{"compound": "CuFe2O4", "space_group": "Fd-3m", "method": "DFT (PBEsol)", "atomic volume [Å³ per atom]": 9.3}
{"compound": "GaSrSb", "space_group": "No. 146", "method": "PET-OMAD-S (machine-learned potential)", "remark": "without LO-TO splitting", "ω_max(Γ) [cm^-1]": 216}
{"compound": "RhNiCuAl3", "space_group": "Cmcm", "method": "DFT (r2SCAN)", "E_f [eV per atom]": -0.51}
{"compound": "Ca2SrF6", "space_group": "No. 139", "system": "(001) in-plane biaxial strain of -2%", "method": "r²SCAN+D3(BJ)", "low-frequency dielectric constant": 6.6}